Simulation summary

Q: What does optB86b-vdW give for ordered Hf<sub>0.5</sub>Zr<sub>0.5</sub>SnSe<sub>2</sub>Te<sub>2</sub> (space group #12) (remark: doubtful: it includes the strain energy of another functional's geometry)?
A: The energy of mixing from HfSnSe2Te2 and ZrSnSe2Te2 in the P-3m1 structure is 0.265 meV/atom.